Simulation summary

Crystal & Space group & System & Theory & Remark & Result \\
\hline
a single Mo adatom on two layers of pseudomorphic Co on Cu(100) & - & - & PBEsol & functionals disagree on its spin; the added element's arrangement is assumed & minimum adatom–Co distance in the ground-state adsorption geometry 2.28 angstrom; perpendicular height over the clean surface's highest atom, in the most favorable site 1.49 angstrom; Bader charge in the most favourable adsorption site 0.36 e; adatom spin moment magnitude (Hirshfeld) at the preferred adsorption site 0.86 μB \\
surface-bound MoCl2 on (001)-oriented, Mo/N-terminated beta-phase Mo2N & - & - & rev-vdW-DF2 & - & shortest bond from adsorbate Mo to surface Mo 2.28 angstrom; shortest adsorbate-to-substrate Cl–Mo bond distance 2.51 angstrom; intramolecular Mo–Cl bond length of the adsorbed species 2.38 angstrom \\
single O2 molecule in an interstitial position in low-density (5.24 g/cm³) amorphous InGaZnO4 & - & at a site beside a void where it rests at charge 0 as a triplet O2 molecule, with O bonded to no metal, and O bonded to Zn at 2.40 Å, Fermi level at the conduction band minimum, against O2 gas & HISS & a learned potential made the glass; not checked against measurements, and a related check on crystals missed; without dispersion; one site in one model & defect formation energy, q = 0 0.16 eV; defect formation energy, q = -1 -0.87 eV; defect formation energy, q = -2 -1.29 eV \\
pristine Ru(0001) & - & reaction Hf(NMe2)4 → C8H23HfN4* + H* (by C-H scission; Hf(NMe2)4 = tetrakis(dimethylamido)hafnium) at a full inhibitor layer of trimethylamine (bound by NMe3 → C3H8N* + ½ H2; 3.2 per nm²), 1.57 nm² cell & r²SCAN+rVV10 & not checked against measurements & apparent activation energy relative to the separated reactants 0.48 eV; E_TS − E_IS, with the adsorbed state as initial state (IS) 1.29 eV; transition-state destabilization by the inhibitor (positive if raised), inhibited minus uninhibited surface at their respective best sites 4.05 eV; energy of the adsorbed products relative to the separated reactants -0.17 eV \\
pristine α-Al2O3(0001) & - & F atom (bonded to C, and to Al of the surface) of intact adsorbed hexafluorobutadiene, coverage 0.73 per nm² & PBEsol ΔSCF on r²SCAN+rVV10 geometries & not checked against measurements & F 1s XPS peak shift on the binding-energy scale (zero at F bonded to C in gas-phase C4F6, with its heavy neighbor 1.35 Å away) -0.42 eV \\
bare silicon (001) wafer surface, 2×1 reconstructed & - & reaction GeH3C4H9(g) → GeH2C4H9* + H* (dissociative adsorption) at the two atoms of one dimer (bare Si and bare Si), 2.36 nm² cell & RPBE//r²SCAN+rVV10 & r2SCAN+rVV10 missed its lab check on barriers & surface reaction barrier from the adsorbed reactant, E_act 0.26 eV; TS energy vs. separated reactants 0.26 eV; E_a,rev 1.88 eV \\
m-HfO2 & - & Ni interstitial defect, charge +1, spin 1/2, about Ci symmetry, nucleus: Ni with 4 O at 1.98 to 1.99 Å and 2 Hf at 2.47 to 2.48 Å, part of the defect and with the most spin & HSE06 & not checked against measurements & C_Q(⁶¹Ni) -16.6 MHz; EFG asymmetry parameter η 0.65 \\
wurtzite AlN with Mg on 16.7% of the cation sites and Ge on 16.7% of the cation sites & - & stress-free, one quasi-random Al32Mg8Ge8N48 cell, single domain & r2SCAN & not checked against measurements & elastic constant C11 358 GPa; elastic constant C12 125 GPa; elastic constant C13 97 GPa; elastic constant C33 343 GPa; elastic constant C44 107 GPa \\
reaction Ni(Me-amd)2* → Ni(Me-amd)* + Me-amd* on Ni/Si-terminated NiSi(111) & - & Me-amd: N,N'-dimethylacetamidinate & optB88-vdW//rev-vdW-DF2 & this method puts whole depositions too far uphill & ΔE of reaction with adsorbates at infinite separation -1.16 eV \\
In-Ga-Zn oxide (amorphous, 2:2:1 metal atomic ratio) & - & Ga atom (neighbours O at 1.85, 1.86, 1.86 and 1.90 Å; nearest metal In at 2.82 Å; 2.33 Å from the defect) at interstitial H (charge 0; as H on metal; nearest metals In at 2.3 Å, Ga at 2.3 Å, In at 2.4 Å, Ga at 2.4 Å and Ga at 2.9 Å) & r2SCAN & a learned potential made the glass; this method's Ga and In couplings were 30 to 70% too small in two measured radicals; the isotropic part lacks core polarization; this form is never the stable one in HSE06 & ⁶⁹Ga isotropic hyperfine coupling constant -66.9 MHz; principal hyperfine parameter A_ii(⁶⁹Ga), smallest by absolute value -65.0 MHz; ⁶⁹Ga hyperfine tensor eigenvalue of second-largest magnitude -67.4 MHz; ⁶⁹Ga hyperfine coupling A_zz (largest-magnitude principal value) -68.3 MHz \\
Ir & Fm-3m, No. 225 & in uniaxial strain normal to (110), lateral lattice held & r2SCAN & - & minimum eigenvalue of the acoustic tensor at 6% tensile strain 119.6 GPa; minimum eigenvalue of the acoustic tensor at 9% tensile strain 62.7 GPa \\
reaction MoCp(CO)2(NO)* → MoCp(CO)(NO)* + CO* on Mo(110) precovered with 4.6 H per nm² & - & 1.75 nm² cell & harmonic transition-state theory on r²SCAN+rVV10//rev-vdW-DF2 & the same calculation in rev-vdW-DF2 missed its lab check on clean surfaces' barriers; may be too fast, as any rise to the separated fragments isn't counted & log10 k_f(200 °C) in s⁻¹ 7.5; log10 k_f(300 °C) in s⁻¹ 8.5; log10 k_f(400 °C) in s⁻¹ 9.2; log10 γ (reaction probability per gas-phase collision with the surface, no blocking by the layer, 300 °C) 0.0 \\
the gas-phase ion-pair formation e⁻ + Te(SiMe3) → Te⁻ + SiMe3⁺ + e⁻ & - & - & CCSD(T)//ωB97X-D3(BJ) & not checked against measurements & thermodynamic threshold energy at 0 K 7.23 eV \\
polar o-ZrO2 with 3.12% of the cations replaced by Ba and 1.56% of the O sites left vacant as compensation & - & (001) film at 0% biaxial strain, one quasi-random Zr31BaO63 cell, uniform polarization reversal with oxygen crossing the cation planes, through Pbcm & PBEsol & the same calculation in r2SCAN+rVV10 missed its lab check; real films switch at far lower fields & intrinsic coercive field from the maximum slope of the switching path, forward 16.0 MV/cm; intrinsic coercive field from max. dE/dP along the path, backward switching 15.1 MV/cm \\
AlCo & Pm-3m, No. 221 & S_i migration, under 1 bar each of H2S and H2, as if the solution stayed dilute and no compound formed & r²SCAN + harmonic transition-state theory & not checked against measurements; run without spin, though r2SCAN would give the crystal moments; the small cell strains the interstitial, raising its energy; the small cell strains the saddle, raising its energy & log₁₀ of the permeability Φ (atoms m⁻¹ s⁻¹) at 100 °C -71.8; log₁₀ of the permeability Φ (atoms m⁻¹ s⁻¹) at 400 °C -31.0; log₁₀ of the permeability Φ (atoms m⁻¹ s⁻¹) at 800 °C -11.9 \\
cubic BAs & F-43m, No. 216 & H interstitial defect adjacent to a H interstitial defect, charge 0, atom: As with 1 H at 1.50 Å and 3 B at 2.04 Å, 1.5 Å from the defect & HSE06 ΔSCF on r²SCAN geometries & such values missed their lab check & ΔBE(As 3d) vs. defect-free bulk 0.04 eV \\